First-principles data

Calculations on CsO₂Cl(100) surface in No. 63 (thickness t = 12.9 Å) with r2SCAN meta-GGA yield an electron affinity of 1.99 eV. With r²SCAN+rVV10, we obtain for MgCdZnTe3 in Imm2 a volume of 32.0 Å³/atom. With HSE06 hybrid DFT, we obtain for a neutral Os interstitial in NbOsSb in F-43m (24-atom cell) (remark: doubtful: the moment doesn't fit the electron count, so bands are partly filled on this k-mesh) a calculated widest gap near the Fermi level of 0.722 eV, a calculated gap between filled and empty levels of 0.000 eV, a net spin moment of the cell of 1.25 μB and a largest spin moment on one atom of 0.216 μB. Calculations on the Ta-Mo compound Ta₆Mo in No. 139 with r²SCAN+SOC yield a density of states within about 0.2 eV of the Fermi level of 1.183 states/eV per atom.